Simulation summary

LiSi$_{8}$ (Amm2) by r2SCAN meta-GGA -> volumetric mass density 2.32 g/cc, atomization energy per atom 4.26 eV per atom, electronic DOS g(E$_{F}$) 0.293 per eV per atom
NaAl$_{5}$Ge (P4/nmm) by DFT (PBEsol) -> volumetric mass density 3.01 g/cc, electronic DOS g(E$_{F}$) 0.32 per eV per atom
MgCdAs (F-43m) by DFT (PBEsol) -> volumetric mass density 5.04 g/cc, electronic DOS g(E$_{F}$) 0.71 per eV per atom
Sr$_{3}$Ir$_{4}$Sb$_{4}$ (I$\bar{4}$3m) by DFT (PBE) -> volumetric mass density 9.14 g/cc, energy relative to competing phases 126 meV per atom, atomization energy per atom 4.55 eV per atom, electronic DOS g(E$_{F}$) 1.16 per eV per atom
BaAuH$_{3}$ (Pm$\bar{3}$m) by r2SCAN meta-GGA -> volumetric mass density 8.28 g/cc, atomization energy per atom 2.87 eV per atom, electronic DOS g(E$_{F}$) 0.147 per eV per atom
ScBeAlSi$_{2}$ (P3m1) by r2SCAN meta-GGA -> volumetric mass density 2.65 g/cc, energy relative to competing phases 130 meV per atom, atomization energy per atom 4.41 eV per atom, electronic DOS g(E$_{F}$) 0.18 per eV per atom
Li$_{2}$Ca$_{2}$(CO$_{3}$)$_{3}$ (P1) by r2SCAN meta-GGA -> volumetric mass density 2.53 g/cc, energy relative to competing phases 16 meV per atom, atomization energy per atom 5.75 eV per atom
Sr$_{3}$Cu$_{3}$ZnH (R3m) by r2SCAN meta-GGA -> volumetric mass density 4.54 g/cc, atomization energy per atom 2.76 eV per atom, electronic DOS g(E$_{F}$) 0.47 per eV per atom